DFT results

orthorhombic KAgAlF5 (Pmmm, No. 47), sheared by +1.12% between the [001] and [100] axes
functional: r2SCANh
theoretical Eg: 4.8 eV

NiAl (P4/mmm), on the lattice of TiAl
functional: EAM (force field)
wavenumber of the lowest-lying optical phonon at the Brillouin zone centre (negative if imaginary): 92.37 1/cm

rhombohedral ScIn2AlO6 (R3, No. 146), uniaxially strained by -1% along [0001]
functional: DFT-PBEsol
me*: 0.33 m0

cubic HfTi3N4 (Pm-3m, No. 221)
functional: DFT-PBEsol
cell volume per atom: 10 Å³/atom